Task: estimate the harmonic transition-state theory on RPBE//rev-vdW-DF2 result for the reaction CHCHCCHO* → CHCHCCO* + H* on Ru(10-15).
Answer: lg(k_fwd/s⁻¹) at 200 °C 5.4, lg(k_fwd/s⁻¹) at 300 °C 6.8, lg(k_fwd/s⁻¹) at 400 °C 7.8 and log₁₀(k_−1/s⁻¹), reverse step, per site with θ = 1 for each reacting adsorbate, T = 300 °C 4.5